compound & space group & case & method & remark & result \\
\hline
HgZn3Se2Te2 & P3m1 & -1.5% biaxial strain in the (0001) plane & PET-OMAD-S (machine-learned potential) & - & volume per atom 26.1 A^3/atom \\
GeSi & P3m1, No. 156 & P = 1 GPa & DFT (PBEsol) & - & dilatation ΔV/V -1.174 % \\
BiLi₂NbO₆ & R-3, No. 148 & - & DFT (PBE) & - & computed minimum vertical band gap 1.791 eV \\
Ag₂As₂EuK & P-3m1, No. 164 & - & DFT (PBEsol) & doubtful & N(E) within ~0.2 eV of E_F 0.789 states/eV per atom; spin polarization around the Fermi energy 77.30 % \\
Ge₃Si₂Sn & C222, No. 21 & - & revPBE & - & ΔE_f 0.07 eV atom⁻¹ \\
GaInO₆Sc₂ & R3, No. 146 & biaxially strained by -1.2% in the (0001) plane & DFT (PBEsol) & - & volume per atom 11.3 A^3/atom \\
AlCo₆W & P-6m2, No. 187 & - & DFT (PBEsol) & - & N(E) within ~0.2 eV of E_F 1.220 states/eV per atom; spin polarization around the Fermi energy -45.37 %; largest atomic spin magnetic moment 0.956 μ_B \\
C₃N₅Ta₈ & Pmm2, No. 25 & ordered, space group Pmm2, 46% unlike pairs & DFT (PBE) & - & computed electronic band gap 0.00 eV \\
CNNbTa & P3m1, No. 156 & - & DFT (PBEsol) & without LO-TO splitting & highest optical phonon frequency at Γ 687 cm^-1 \\
AlGaP₂ & P3m1, No. 156 & - & MS2 & - & volume per atom 20.6 A^3/atom \\
CdPtSe2 & P-3m1 & - & MACE-MPA-0 (machine-learned potential) & doubtful: it relaxed to a cell whose proportions differ from the given one's by over 8% & volume per atom 26.3 A^3/atom \\
BaF₆Li₂Sr & P4/mmm, No. 123 & - & DFT (PBEsol) & - & computed minimum vertical band gap 6.609 eV \\
GeBiSbSe4 & - & sheet & DFT (PBEsol) & - & lattice parameter a 3.991 Å; avg. NN distance r_NN 2.780 Å; thickness between the outermost atoms 10.36 Å; smallest first-neighbour distance of bismuth 2.849 Å; largest Bi–ligand distance in the first coordination shell 3.035 Å \\
CaO₆PbZr₂ & Amm2, No. 38 & - & DFT (PBE) & - & directional harmonic mean hole mass ⟨1/m_h*⟩⁻¹ 0.720 m_0 \\
B₅N₆Sc & Amm2, No. 38 & - & PBE+D3(BJ) & - & volume per atom 9.5 A^3/atom \\
wurtzite MgTe & P63mc & -1% biaxial strain in the (11-20) plane & SCAN & - & E_strain 1.198 meV atom⁻¹; direction-averaged in-plane stress σ_ip (positive for tension) -0.561 GPa \\